Computed values

r2SCAN run on SrPd2In (space group Pmma), +2% biaxial strain in the (001) plane finished: DOS within ~0.2 eV of E_F = 0.386 states/eV per atom, ΔE vs. the undeformed cell = 6.551 meV/atom, direction-averaged in-plane stress σ_ip (positive for tension) = 2.275 GPa
LDA run on Au6 Ti1 Zn1 (space group P4/mmm) finished: DOS within ~0.2 eV of E_F = 0.928 states/eV per atom, highest spin magnetic moment among all atomic sites = 0.001 μB